Simulation summary

We ran r²SCAN molecular dynamics on the recoil ejection of O from the surface of α-cristobalite SiO2(101) with 4.9 single silanols per nm² (single recoil event of 12.07 eV, O knocked outward at 0° to the surface normal, starting 1.50 Å below the highest atom, 2 O-Si bonds to the substrate, 1.63 nm² supercell at 0 K) and found that its atomic-sphere-projected spin magnetic moment of the oxygen at 74.07 fs into the trajectory is 1.53 Bohr magnetons and its atomic-sphere-projected spin magnetic moment of the oxygen at 98.07 fs into the trajectory is 1.56 Bohr magnetons.